Within PBEsol ΔSCF on r²SCAN+rVV10 geometries, a surface W atom (bonded to O, H and 10 W; 1.2 Å below the adsorbate-free surface's top heavy atom) beside the adsorbed product of the step MeOH → OMe* + H* (MeOH dissociates at a bond to H) on W(110) surface with a 1/2 ML (2×1) oxygen overlayer in threefold sites (adsorbed at a surface density of 0.88 × 10¹⁴ per cm²) (remark: its lab check passed, but had no case like this; the product may have lower forms) is found to have a W 4f7/2 core-level binding energy (CLBE, Fermi-level reference, aligned to one measured peak) of 31.55 eV and a W 4f7/2 BE shift from the substrate signal of 0.15 eV.